{"compound": "Br-substituted m-HfO₂(1̄11), initially bare, with 5.3 O per nm² removed and 2 Br added for each", "system": "reaction O(surface) + 2 HBr(g) → 2 Br(surface) + H2O(g), surface unit cell of 1.31 nm²", "method": "RPA@PBEsol//r²SCAN+rVV10", "remark": "not checked against measurements; a rebuilt layer, which a real surface needn't reach", "average reaction energy from zero to this coverage [eV]": -0.82}